Simulation summary

When tetragonal TbMgNi₂Sb₂ (P4̄m2) is calculated with r²SCAN (remark: 4f levels left out), the calculated bandgap is 0.00 eV.

We ran r²SCAN on half-Heusler NbCoSb (F-43m) and found that its magnetic moment per atom is 0.33 μB/atom.

When pyrochlore cadmium pyrotantalate is calculated with r²SCAN, the mass density is 8.27 g/cm³, the decomposition energy ΔEd (compound minus competing phases) is -24 meV per atom and the atomisation energy per atom is 5.95 eV per atom.

We ran HSE06 on triclinic NaBi₅Re₂O₁₆ (P1̄) and found that its calculated smallest valence-to-conduction band separation at the same k-point is 3.34 eV.

When orthorhombic HfBH (Cmcm) is calculated with r²SCAN, the mass density is 11.16 g/cm³, the decomposition energy ΔEd (compound minus competing phases) is 20 meV per atom, the atomisation energy per atom is 5.75 eV per atom and the density of states at the Fermi energy is 0.12 per eV per atom.

When tetragonal Rb₂NaHoCl₆ (I4/m) is calculated with r²SCAN+rVV10, the atomic volume is 28.6 Å³ per atom.

We ran PBE on the HS–Si(O)–O–Si–H surface dimer under +1% strain and found that its ΔE(strain + steric) is 0.68 eV per dimer.

We ran r²SCAN on the monoclinic Ca₂Ir₂Si(111) surface (C2/c) and found that its vacuum work function is 2.62 eV.